- Sr-doped polar orthorhombic Hf<sub>0.5</sub>Zr<sub>0.5</sub>O<sub>2</sub> (Pca2₁) with Sr on 3.12% of cation sites and charge-compensating vacancies on 1.56% of O sites, stress-free, one quasi-random Zr16Hf15SrO63 cell, single domain, axis 1 the long one and 3 along the polarization as counted from fluorite: LDA (remark: not checked against measurements) elastic stiffness C<sub>44</sub> 88 GPa, elastic stiffness C<sub>55</sub> 88 GPa, elastic stiffness C<sub>66</sub> 122 GPa